Computed values

PET-OMAD-S+D3(BJ) (machine-learned potential) run on hafnium(IV) selenide in R3̄m, two-dimensional crystal, 2 layers finished: cleavage energy = 0.67 J/m2
r²SCAN+D3(BJ) run on Ge₂PtS₂Te₂ in C2/m, two-dimensional crystal, 3 layers finished: cleavage energy = 0.40 J/m2
rVV10 run on Zr3S2Se3Te in Cm, sheet, 1 layer finished: cleavage energy = 0.37 J/m2
r²SCAN+rVV10 run on ZnIn2Se4 in P3m1, sheet, 2 layers finished: cleavage energy = 0.60 J/m2
r²SCAN+D3(BJ) run on ordered In₀.₅Ga₀.₅S₀.₇₅Se₀.₂₅ in Cm, two-dimensional crystal, 1 layer finished: cleavage energy = 0.26 J/m2
rVV10 run on ScGeSe₃ in Cmc2₁, two-dimensional crystal, 1 layer finished: cleavage energy = 0.37 J/m2
r²SCAN+D3(BJ) run on InSbTe₃ in Pnma, two-dimensional crystal, 2 layers finished: cleavage energy = 0.28 J/m2
r²SCAN+D3(BJ) run on AsSe₂ in C2/m, two-dimensional crystal, 5 layers finished: cleavage energy = 0.37 J/m2
r²SCAN+rVV10 run on ordered SnPtS₀.₅Se₃.₅ in Cm, two-dimensional crystal, 2 layers finished: cleavage energy = 0.35 J/m2
r²SCAN+D3(BJ) run on Ga₃TeSeS in Cm, two-dimensional crystal, 1 layer finished: cleavage energy = 0.25 J/m2
r²SCAN+D3(BJ) run on AsSeCl in P2₁/m, two-dimensional crystal, 1 layer finished: cleavage energy = 0.25 J/m2
HSE06+D3 run on TiSn₂S₆ in P3̄1m, two-dimensional crystal, 2 layers finished: cleavage energy = 0.23 J/m2
r²SCAN+D3(BJ) run on SnSSe in C2/c, sheet, 2 layers finished: cleavage energy = 0.31 J/m2
HSE06+D3 run on PbCdI4 in C2/m, sheet, 1 layer finished: cleavage energy = 0.12 J/m2
HSE06+D3 run on WMoSSe3 in P2/m, sheet, 2 layers finished: cleavage energy = 0.37 J/m2
r²SCAN+D3(BJ) run on TiSn4S9Se in Cm, sheet, 1 layer finished: cleavage energy = 0.30 J/m2